Simulation summary

Task: estimate the r²SCAN result for LaNi₂ in P6/mmm.
Answer: largest atom-resolved magnetic moment 0.42 Bohr magnetons, net magnetization 0.00 T, magnitude of the spin polarization at the Fermi level 0.0 % and energy of the lowest non-ferromagnetic order relative to the ferromagnetic state -6 meV per magnetic atom

Task: estimate the GGA-PBE result for the +1% strained Cl-Si(O)-O-Si-CH₃ dimer.
Answer: destabilisation due to strain and steric congestion 0.70 eV per dimer and ionization potential 4.91 eV